Simulation summary

With finite-field PBEsol, we obtain for those unreacted O-H bonds that were held in place (2 per cell) around the step O-H* + MoO2Cl2 → O-MoO2Cl* + HCl on (2×1)-reconstructed Si(100) surface with each dimer capped by one OH and one H and all OH on the same side of the row (cell area 1.2 nm²) (remark: not checked against measurements; the product may have lower forms; each bond is taken as a local mode) an integrated molar absorption coefficient summed over their IR stretching bands (after the step, field normal to the surface) of 27 km/mol.